First-principles data

Within DFT (r2SCAN), the (011) surface of MnIr3Ga2 (Immm) is found to have a surface energy of 2.26 J/m².

Li3Ta8Ir8Al3Sn5 (Pmm2, orthorhombic) was studied in DFT-PBEsol, where its magnetic moment equals 0.00 μB per atom.

Within DFT (r2SCAN), In3Ir(BO3)4 (P-1, triclinic) is found to have a density of 6.30 g/cm³, an energy above competing phases of 38 meV/atom and a cohesive energy of 5.76 eV/atom.

Within r2SCAN+rVV10, RbLi2Bi2SbTe3Se3 (P3m1, trigonal) (spin-restricted) is found to have a density of 6.03 g/cm³ and a cohesive energy of 2.98 eV/atom.

SbS (I41/a, tetragonal) was studied in r2SCAN+rVV10, where its calculated least direct gap equals 2.17 eV.

Within DFT (r2SCAN), Sr2ZnTiO5 (Ima2, orthorhombic) is found to have a density of 5.03 g/cm³, an energy above competing phases of 58 meV/atom and a cohesive energy of 5.57 eV/atom.

Within DFT (r2SCAN), La2SiO2N2 (Pnma) is found to have a volume of 14.3 Å³ per atom.

Cs8Fe8SnSi15O48 (P1, triclinic) was studied in r2SCAN+U, where its magnetic moment equals 0.00 μB per atom.

Sr2CuO2(O2) (P-1, triclinic) was studied in r2SCAN+U+rVV10, where its formation energy equals -2.05 eV per atom.

FeB4O7 (Cmcm, orthorhombic) was studied in r2SCAN+U, where its volume equals 7.7 Å³ per atom.

Ru3Pt2 (P4/nmm, tetragonal) was studied in DFT (r2SCAN), where its bulk modulus equals 303 GPa.

Within hybrid DFT (HSE06), Ca4Mg5V6O24 (I4122) is found to have a calculated least direct gap of 4.92 eV, a density of 3.41 g/cm³ and an energy above competing phases of 15 meV/atom.

Ca3Ga3Ge2TaO14 (P321) was studied in DFT (r2SCAN), where its hole self-trapping energy equals 1.24 eV and its depth of the self-trapped hole's level equals 2.79 eV.

Within DFT (r2SCAN), PdGe2 (Pnnm) is found to have a calculated band gap of 0.00 eV.

Cs2La3BiTe4 (Cmmm, orthorhombic) was studied in r2SCAN+rVV10, where its formation energy equals -1.62 eV per atom.

Within hybrid DFT (HSE06), RhVO4 (I41md, tetragonal) is found to have a calculated least direct gap of 1.49 eV, a density of 6.03 g/cm³ and an energy above competing phases of 94 meV/atom.

Within hybrid DFT (HSE06), YRhMoO6 (Pna21) is found to have a calculated least direct gap of 1.97 eV.

YSc3Zr10O26 (P-1) was studied in r2SCAN+rVV10, where its bulk modulus equals 220 GPa.

Within DFT (r2SCAN), Cu3HfTa3O12 (R-3, rhombohedral) is found to have a volume of 11.5 Å³ per atom.

Within DFT (r2SCAN), Cu2TiO3 (Cm) is found to have a density of 5.32 g/cm³, an energy above competing phases of 39 meV/atom and a cohesive energy of 5.38 eV/atom.

Within DFT (r2SCAN), the (3 3 1) face of AgAlCl4 (Cmmm, orthorhombic) is found to have a surface energy of 0.10 J/m².

Within DFT (r2SCAN), Ga3AlO6 (P-1, triclinic) is found to have a depth of the self-trapped hole's level of 1.90 eV and a hole self-trapping energy of 0.68 eV.

The (10-10) surface of MgS (P63/mmc) was studied in DFT (r2SCAN), where its ionization energy equals 6.10 eV.

Within DFT (r2SCAN), Ra2InTaO6 (Fm-3m) is found to have a shear modulus of 86 GPa and a Young's modulus of 217 GPa.